Fe₅Co₄Ge [C2/m] | r2SCAN+DMFT at 600 K with a fixed double counting, paramagnetic, from the conductivity under 0.5 eV | plasma energy of the conductivity under 0.5 eV by DMFT: 4.27 eV